We ran r2SCAN on CuAl3O5 [C2/m] and found that its formation energy per atom is -2.78 eV atom⁻¹.
When Sr₂YF₇ [P1̄] is calculated with r2SCAN, the formation energy per atom is -4.34 eV atom⁻¹.
We ran r2SCAN on BaZnPtTe₃ [Pnma] and found that its formation energy per atom is -0.94 eV atom⁻¹.
We ran r2SCAN on Cr₃Mo₃N₅ [Cm] and found that its formation energy per atom is -0.64 eV atom⁻¹.
We ran r2SCAN+rVV10 on SbBSeS₃ [P2₁2₁2₁] and found that its formation energy per atom is -0.24 eV atom⁻¹.
When LaVMn₂ [P2₁/c] is calculated with r2SCAN, the formation energy per atom is -0.08 eV atom⁻¹.
We ran r2SCAN+rVV10 on KCaBi [P4/nmm] and found that its formation energy per atom is -0.87 eV atom⁻¹.
When CoIn₂Te₄ [P3m1] is calculated with r2SCAN+rVV10, the formation energy per atom is -0.22 eV atom⁻¹.